Computed values

According to RPBE//r2SCAN+rVV10, the reaction Sn* + 4 F* + 4 H2O(g) → Sn vacancy + Sn(OH)4(g) + 4 HF(g) at a top Sn atom (originally bonded to 6 F) on SnF$_{4}$ (001) (1.65 nm² slab cell) (remark: r2SCAN+rVV10 missed its lab check on which materials etch) has an overall reaction energy, normalized per atom removed of 2.65 eV.
According to r2SCAN+rVV10, the reaction Al* + 3 F* + 2 HCOOH(g) → Al vacancy + AlF(HCOO)2(g) + 2 HF(g) at a top Al atom (originally bonded to 5 F) on α-AlF3(11-20) (1.39 nm² cell) (remark: this method missed its lab check on which materials etch) has an overall reaction energy, normalized per atom removed of 4.04 eV.
According to RPBE//r2SCAN+rVV10, the etch reaction GaF3(s) + Htfac(g) → GaF2(tfac)(g) + HF(g) (tfac = trifluoroacetylacetonate) of bulk crystalline GaF$_{3}$ (R-3c) (remark: only r2SCAN+rVV10 has a lab check's verdict) has an overall reaction energy, normalized per atom removed of 0.57 eV.
At the HSE06-D3(BJ)//r2SCAN+rVV10 level, the reaction Sr* + 2 F* + 2 Hdmae(g) → Sr vacancy + Sr(dmae)2(g) + 2 HF(g) (dmae = 2-dimethylaminoethoxide) at a top Sr atom (originally bonded to 7 F) on SrF$_{2}$ (111) (1.29 nm² slab cell) (remark: r2SCAN+rVV10 missed its lab check on which materials etch) shows an overall reaction energy, normalized per atom removed of 7.25 eV.
At the rev-vdW-DF2//r2SCAN+rVV10 level, the etch reaction MnCl2(s) + 2 H2O(g) → Mn(OH)2(g) + 2 HCl(g) of bulk crystalline MnCl$_{2}$ (R-3m) (remark: only r2SCAN+rVV10 has a lab check's verdict) shows an overall reaction energy, normalized per atom removed of 3.49 eV.
According to rev-vdW-DF2//r2SCAN+rVV10, the etch reaction ScF3(s) + NH3(g) → ScF2(NH2)(g) + HF(g) of bulk crystalline ScF$_{3}$ (Pm-3m) (remark: only r2SCAN+rVV10 has a lab check's verdict) has an overall reaction energy, normalized per atom removed of 4.51 eV.
At the HSE06-D3(BJ)//r2SCAN+rVV10 level, the reaction Zr* + 4 F* + 4 C2H6(g) → Zr vacancy + Zr(C2H5)4(g) + 4 HF(g) at a top Zr atom (originally bonded to 6 F) on β-ZrF$_{4}$ (-111) surface (1.80 nm² slab cell) (remark: r2SCAN+rVV10 missed its lab check on which materials etch) shows an overall reaction energy, normalized per atom removed of 12.26 eV.
At the RPBE//r2SCAN+rVV10 level, the etch reaction 1/2 Cu2O(s) + H(Me2amd)(g) → Cu(Me2amd)(g) + 0.5 H2O(g) (Me2amd = N,N'-dimethylacetamidinate) of bulk crystalline Cu$_{2}$O (Pn-3m) (remark: only r2SCAN+rVV10 has a lab check's verdict) shows an overall reaction energy, normalized per atom removed of 1.94 eV.